Computed values

Compound	System	Theory	Calculated lowest direct bandgap [eV]	lab value
tetragonal BiOBr	(001) in-plane biaxial strain of -1.5%	mTASK	4.291	unstrained BiOBr (P4/nmm): smallest direct gap 3.0 eV (293 K, optical absorption)